First-principles data

compound	symmetry	theory	result
TaRuRhCo	Pmmm	WC	density of states within about 0.2 eV of the Fermi energy 0.949 states/eV per atom; mean magnitude of the group velocity on the Fermi surface 3.698 10⁵ m/s
ReTiS$_4$	P-6m2, #187	PBE+D3(BJ)	density of states within about 0.2 eV of the Fermi energy 0.626 states/eV per atom; degree of spin polarisation around E$_F$ 35.98 %; largest atomic spin magnetic moment 0.347 μ_B
SiAl7	P4/mmm	BLYP	density of states within about 0.2 eV of the Fermi energy 0.384 states/eV per atom
Ti$_3$Hf$_2$SiCN$_3$	Imm2, #44	PBE	density of states within about 0.2 eV of the Fermi energy 0.430 states/eV per atom